When the Cl_O defect in a-In-Zn-O (In/Zn = 1/5) is calculated with DFT (r2SCAN) (remark: a learned potential made the glass; not checked against measurements; some sites trap no further electrons; some of its traps are shallow in r2SCAN, and may ionise in a larger cell), the std. dev. of the charge-state transition level ε(+1/-1) over sites is 0.47 eV.
We ran HSE06 (relaxed in HSE06) on interstitial H in amorphous In-Nb oxide (In:Nb = 5:1) (remark: a learned potential made the glass; not checked against measurements; the RPA puts such levels lower in energy; single trapped electrons weren't searched, and may be lower in hybrids) and found that its σ[ε(+1/-1)] over sites (q = -1: hydride only) is 0.19 eV.